Calculated properties

Task: estimate the PBEsol on HSE06 geometries result for an O vacancy with added 2 H (charge +2; 1.0 Å into the amorphous Al2O3 from the interface; nearest its centre are H at 1.3 Å, O at 1.4 Å and O at 1.8 Å) in a stack of Al2O3 on Si(001) (remark: atoms' shifts narrowly missed their lab check; one small model of the interface; includes a wider rearrangement of the stack; the passivant doesn't stay bonded at the defect).
Answer: change in initial-state O 1s binding energy caused by the defect at one atom 1.4 Å from its centre 2.71 eV, change in initial-state O 1s binding energy caused by the defect at one atom 1.8 Å from its centre 0.95 eV, change in initial-state Al 2p binding energy caused by the defect at one atom 1.9 Å from its centre 0.88 eV, change in initial-state Al 2p binding energy caused by the defect at one atom 2.5 Å from its centre 0.40 eV, change in initial-state Si 2p binding energy caused by the defect at one atom 2.8 Å from its centre 0.59 eV and change in initial-state O 1s binding energy caused by the defect at one atom 2.9 Å from its centre 1.36 eV